{"formula": "3C-silicon carbide", "case": "substitutional B on the C site next to substitutional B on the Si site, 3C polytype, charge +1, spin 1/2, about Cs symmetry, nucleus: C with 4 Si at 1.88 to 1.90 Å, 3.09 Å from the atom with the most spin, mean of 2 alike", "xc": "DD-PBE0 on HSE06 geometries", "remark": "probably depends on the cell's size", "isotropic ¹³C hyperfine coupling a [MHz]": 7.60, "axial ¹³C hyperfine coupling b (A∥ = a + 2b) [MHz]": 7.67, "net spin on the atom (in its Voronoi cell) [electrons]": 0.069}
{"formula": "diamond (carbon)", "case": "substitutional Be next to substitutional Sn, charge -1, spin 1/2, about C3v symmetry, nucleus: C with 4 C at 1.54 to 1.57 Å, 2.4 Å from the atom with the most spin, mean of 3 alike", "xc": "DD-PBE0 on HSE06 geometries", "isotropic ¹³C hyperfine coupling a [MHz]": 20.4, "axial ¹³C hyperfine coupling b (A∥ = a + 2b) [MHz]": 0.81, "net spin on the atom (in its Voronoi cell) [electrons]": 0.010}